Simulation summary

compound & case & method & remark & result \\
\hline
zinc blende GaN co-doped with 8.33% Mg and 8.33% Si on the cation sites & unstressed, disorder represented by a single Ga$_{40}$Mg$_4$Si$_4$N$_{48}$ quasirandom cell & r2SCAN+rVV10 & - & average AIM (Bader) charge of Ga 1.65 e; average AIM (Bader) charge of Si 3.13 e; average AIM (Bader) charge of Mg 1.69 e; average AIM (Bader) charge of N -1.78 e \\
bare Si(100), with buckled dimers (p(2×2)) & C atom (bonded to O and 2 C, and to Si of the surface) of intact adsorbed hexafluoroacetylacetone (enol), coverage 0.85 per nm² & r2SCAN ΔSCF on r2SCAN+rVV10 geometries & not checked against measurements & change in carbon 1s binding energy from that of carbon bonded to O and 2 C in gaseous hexafluoroacetylacetone at heavy-atom distances of 1.31, 1.36 and 1.52 Å -2.86 eV; initial-state part of the C 1s shift (relative to C bonded to O and 2 C in gaseous Hhfac, 1.31, 1.36 and 1.52 Å from its heavy neighbours) -0.91 eV; final-state (screening) part of the C 1s shift (relative to C bonded to O and 2 C in gaseous Hhfac, 1.31, 1.36 and 1.52 Å from its heavy neighbours) -1.95 eV \\
baddeleyite-type HfO$_2$ & As at the O position (AsO), O site, CN = 3 (Hf), d$_{avg}$ = 2.08 Å, M = 0 μB (q = +5), 1 μB (q = +4), metastable at q = +4 & DD-r2SCAN & it has rearranged away from the named sites; one charge is never the lowest (negative U) & transition level ε(+5/+4) measured from the VBM 3.17 eV; transition level ε(+5/+4) measured down from the CBM 3.41 eV \\
CH$_3$-terminated α-cristobalite SiO$_2$(101) (4.9 Si-CH$_3$/nm²) & N atom (in C2H6N; bonded to 2 C, and to C of the surface) of reacted Sn(NMe2)4 (split into C7H21N3Sn (with CH3 from the slab, with no bond to the surface) and C2H6N (on Si)), surface coverage 0.61 nm⁻² & r2SCAN ΔSCF on r2SCAN+rVV10 geometries & not checked against measurements; other products may be lower & XPS chemical shift of N 1s relative to nitrogen bonded to 2 C and Sn in gaseous tetrakis(dimethylamino)tin 1.47 eV; N 1s XPS binding energy shift due to initial-state effects, relative to N attached to 2 C and Sn in tetrakis(dimethylamino)tin (TDMASn) vapor 1.74 eV; final-state (screening) part of the N 1s shift (relative to N bonded to 2 C and Sn in gaseous Sn(NMe2)4) -0.27 eV \\